Calculated properties

Compound & System & Theory & Remark & Result \\
\hline
outward diffusion of H at the Si/Ti-terminated C54-TiSi2(131) surface & axes a < b < c, 1.4 H atoms/nm², from its most stable site up to 2.15 Å deep to that on the surface & RPBE on rescaled rev-vdW-DF2 geometries & not checked against measurements & overall electronic energy barrier (w/o ZPVE) 0.18 eV \\
B penetration into Mo(111) & B at 1.9 at./nm², from its strongest binding site on the surface to its strongest within 2.15 Å below it & r2SCAN+rVV10 on rescaled rev-vdW-DF2 geometries & not checked against measurements; a whole plane shifted sideways, so it may depend on the slab's size & overall electronic energy barrier (w/o ZPVE) 2.63 eV \\
outward C diffusion step at the TiSi(210) surface terminated by Si and Ti & axes b < c < a, 1.0 C atoms/nm², from its most stable site up to 2.15 Å deep to that on the surface & rev-vdW-DF2 & not checked against measurements; a host atom moved far off its site & overall electronic energy barrier (w/o ZPVE) 0.96 eV; zero-point vibrational energy (ZPVE) correction to the barrier height 0.01 eV; pre-exponential factor at 300 °C 4.2e+12 s⁻¹ \\
clean GaP(110) slab & etch step *Ga + *PH2 + HBr(g) → *Ga-Br + PH3(g) (HBr turning PH2 into PH3; once the site has reacted with 2 HBr), surface unit cell of 1.25 nm² & RPBE//r2SCAN+rVV10 & not checked against measurements; a better way to the gas may need less; a higher saddle may lie on the way; the saddle covers only a later part of the step & overall barrier including desorption (largest rise from any state to a later one) 0.81 eV \\
inward migration of P at the mixed Mo/Si-terminated (110) surface of tetragonal MoSi$_{2}$ & 1.9 P per nm², inward diffusion, most stable site on the surface to most stable site at 2.15–4.3 Å depth & RPBE on rescaled rev-vdW-DF2 geometries & not checked against measurements; a lower route may have been missed; the saddle leads to a state with a displaced host atom & overall electronic energy barrier (w/o ZPVE) 6.86 eV \\
β-ZrF$_{4}$(100) slab & ligand transfer F* + HBr → Br* + HF, which hands Br to a top Zr atom (originally bonded to 6 F), surface unit cell of 1.54 nm² & ωB97M-V//r2SCAN+rVV10 & r2SCAN+rVV10 missed its lab check on barriers; a barrierless path may exist; a more strongly bound state lies off this path & overall barrier including desorption (largest rise from any state to a later one) 0.85 eV \\
outward diffusion of O at the Si-terminated TaSi2(10-12) surface & the most weakly bound atom of an adsorbed layer of 9.8 O atoms/nm² (10 per cell), with the others left on the surface, from its most stable site up to 2.15 Å deep to that on the surface & r2SCAN+rVV10 on rescaled rev-vdW-DF2 geometries & not checked against measurements; a whole plane shifted sideways, so it may depend on the slab's size & overall electronic energy barrier (w/o ZPVE) 2.64 eV \\
clean wurtzite ZnO(10-10) surface & etch step *OH + *OH → *O + H2O(g) (H2O forming from OH and a neighbouring OH; once the site has reacted with 2 HF), 1.34 nm² supercell & rev-vdW-DF2//r2SCAN+rVV10 & not checked against measurements; a better way to the gas may need less; a higher saddle may lie on the way; includes a rearrangement after desorption; the initial surface may have a lower form & overall energy barrier (largest increase from any state to a subsequent one, including desorption) 2.09 eV \\
amorphous HfO2 with 6.7 OH per nm² & reaction O-H* + MoO2Cl2 → O-MoO2Cl* + HCl (first ligand exchange), 1.19 nm² cell & rev-vdW-DF2//r2SCAN+rVV10 & r2SCAN+rVV10 missed its lab check on barriers; one patch of a glass that a learned potential made; other bonds change too; the path ends above the lowest product, and the step's own rise may be far lower; the saddle may be that of another motion & overall energy barrier including desorption (largest rise from any state to a later one) 1.08 eV \\
inward diffusion of H at the Al-terminated Al3Ti(110) surface & the most weakly bound atom of an adsorbed layer of 10.0 H atoms/nm² (7 per cell), with the others left on the surface, from its most stable site up to 2.15 Å deep to that 2.15 to 5 Å deep & BEEF-vdW on rescaled rev-vdW-DF2 geometries & not checked against measurements & overall electronic energy barrier (w/o ZPVE) 0.98 eV \\
α-cristobalite SiO2(101) with 4.9 single silanols per nm² & reaction O-H* + V(NEtMe)4 → O-V(NEtMe)3* + HNEtMe (first ligand exchange), 1.63 nm² cell & r2SCAN+rVV10 & this method missed its lab check on barriers; a barrierless path may exist; a higher saddle may lie on the way; other bonds change too; the saddle covers only a later part of the step & overall energy barrier including desorption (largest rise from any state to a later one) 0.65 eV \\
ScF$_{3}$(100), fivefold site & ligand transfer F* + BBr3 → Br* + BFBr2, which hands Br to a top Sc atom (originally bonded to 5 F), surface unit cell of 1.62 nm² & r2SCAN+rVV10 & this method missed its lab check on barriers; a higher saddle may lie on the way; a lower path may exist; a more strongly bound state lies off this path; the saddle covers only a later part of the step & overall barrier including desorption (largest rise from any state to a later one) 1.45 eV \\
OH-covered a-Ta$_{2}$O$_{5}$ with 4.7 OH nm⁻² & reaction O-Ti(NMe2)3* + H2O → O-Ti(NMe2)2(OH)* + HNMe2 (co-reactant's ligand exchange; following O-H* + Ti(NMe2)4 → O-Ti(NMe2)3* + HNMe2; the grafted Ti is bonded to two O and one OH of the surface), surface cell area 1.27 nm² & RPBE//r2SCAN+rVV10 & r2SCAN+rVV10 missed its lab check on barriers; a barrierless path may exist; a higher saddle may lie on the way; a lower path may exist; one patch of a glass that a learned potential made; other bonds change too; the path ends above the lowest product, and the step's own rise may be far lower & overall energy barrier including desorption (largest rise from any state to a later one) 0.00 eV \\
outward H migration at ferromagnetic Ni(100) & 1.8 × 10¹⁴ H atoms/cm², migration from the most favorable site 2.15–4.3 Å deep to the most favorable one no deeper than 2.15 Å & r2SCAN+rVV10 on rescaled rev-vdW-DF2 geometries & the same calculation in rev-vdW-DF2 missed its lab check & overall electronic energy barrier (w/o ZPVE) 0.48 eV \\
C diffusion into the Si-terminated ZrSi$_{2}$(021) surface & lattice parameters c < a < b, C coverage 1.6 nm⁻², from the lowest-energy surface site to the lowest-energy site no deeper than 2.58 Å & RPBE on rescaled rev-vdW-DF2 geometries & not checked against measurements & overall electronic energy barrier (w/o ZPVE) 1.65 eV \\
outward N diffusion step at the NiAl(110) surface terminated by Al and Ni & 7 N adatoms per cell (10.0 per nm²), the least tightly bound one going from its lowest-energy absorbed state 2.15–4.3 Å deep to the lowest-energy one up to 2.15 Å deep, the rest staying on the surface & RPBE on rescaled rev-vdW-DF2 geometries & not checked against measurements; the layer reconstructs the surface, and other reconstructions may be lower & overall electronic energy barrier (w/o ZPVE) 0.06 eV \\